First-principles data

The Cl-H complex (off-center substitutional Cl at the Ru site, interstitial H) in ruthenium metal (Ru) in P6$_{3}$/mmc, hexagonal (96-site supercell, 2.37 Å apart, sharing no host neighbours, Cl beside 3 Ru, H beside 5 Ru) was studied in r2SCAN (remark: not checked against measurements; may include binding to the vacancy beside Cl), where its binding energy (positive if they attract) equals 0.326 eV.

Within RPBE on rescaled r2SCAN geometries, the Ti-Cl complex formed by replacing two Mo atoms with one Ti and one Cl in molybdenum (Mo) in Im$\bar{3}$m, cubic (108-site supercell, 2.60 Å apart, on lattice sites 3.15 Å apart, sharing 4 host neighbours) (remark: the same calculation in r2SCAN missed its lab check on indium's pairs in Cu and Ag) is found to have a binding energy (positive if they attract) of 0.176 eV.